Simulation summary

r2SCAN+rVV10 with HSE06 band edges gives a rhombohedral Al2O3(01-12)/tetragonal Ba2HfS4(001) heterostructure a VBO (Al2O3 relative to Ba2HfS4) of -2.17 eV and a CBO (Al2O3 relative to Ba2HfS4) of 4.41 eV.

r2SCAN+rVV10 with HSE06 band edges gives an orthorhombic Si2N2O(110)/t-HfO2(001) heterostructure a VBO (Si2N2O relative to HfO2) of 1.72 eV and a CBO (Si2N2O relative to HfO2) of 2.07 eV.

r2SCAN+rVV10 with HSE06 band edges predicts that a trigonal SrMg2Sb2(0001)/rhombohedral Al2O3(0001) heterostructure has a VBO (SrMg2Sb2 relative to Al2O3) of 4.42 eV and a CBO (SrMg2Sb2 relative to Al2O3) of -2.48 eV.

r2SCAN+rVV10 with HSE06 band edges predicts that Fm-3m LiBr(100) on F-43m ThNiSn(110), fit 2 has a VBO (LiBr relative to ThNiSn) of -3.69 eV and a CBO (LiBr relative to ThNiSn) of 2.21 eV.

r2SCAN+rVV10 with HSE06 band edges gives P63/mmc MgMoN2(0001) on P-3m1 MgBe2N2(0001) a VBO (MgMoN2 relative to MgBe2N2) of 2.69 eV and a CBO (MgMoN2 relative to MgBe2N2) of -1.45 eV.

r2SCAN+rVV10 with HSE06 band edges predicts that P-3m1 BaMg2Sb2(0001) on Fm-3m GeTe(100), fit 3 has a VBO (BaMg2Sb2 relative to GeTe) of -0.564 eV and a CBO (BaMg2Sb2 relative to GeTe) of 0.321 eV.

r2SCAN+rVV10 with HSE06 band edges predicts that I4/mmm Sr2ZnN2(001) on P-4m2 InGaAs2(001) [zincblende (100)] has a VBO (Sr2ZnN2 relative to InGaAs2) of 0.603 eV and a CBO (Sr2ZnN2 relative to InGaAs2) of 1.67 eV.

r2SCAN+rVV10 with HSE06 band edges predicts that a tetragonal BaZrN2(001)/cubic SrTiO3(100) heterostructure has a VBO (BaZrN2 relative to SrTiO3) of 1.40 eV and a CBO (BaZrN2 relative to SrTiO3) of 0.0434 eV.

r2SCAN+rVV10 with HSE06 band edges gives a chalcopyrite MgGeP2(110)/orthorhombic P(010) heterostructure a VBO (MgGeP2 relative to P) of -1.03 eV and a CBO (MgGeP2 relative to P) of 0.658 eV.

r2SCAN+rVV10 with HSE06 band edges gives a SiO2(100) [I-42d]/tetragonal Li2CN2(101) heterostructure a VBO (SiO2 relative to Li2CN2) of -2.30 eV and a CBO (SiO2 relative to Li2CN2) of 0.604 eV.

r2SCAN+rVV10 with HSE06 band edges predicts that a tetragonal Sr2TiO4(001)/cubic BN(100) heterostructure has a VBO (Sr2TiO4 relative to BN) of -1.99 eV and a CBO (Sr2TiO4 relative to BN) of -4.25 eV.

r2SCAN+rVV10 with HSE06 band edges gives a rhombohedral CsICl2(01-12)/rhombohedral Sb2Te3(0001) heterostructure, lattice match 2 a VBO (CsICl2 relative to Sb2Te3) of -1.91 eV and a CBO (CsICl2 relative to Sb2Te3) of 1.08 eV.